Simulation summary

Calculations on orthorhombic BaZnTi2N4 (Ama2) with r²SCAN+rVV10 yield a magnetization M of 0.0 μB per atom. With r²SCAN+rVV10, we obtain for orthorhombic PtSi2P4 (Pna2_1) a magnetization M of 0.0 μB per atom.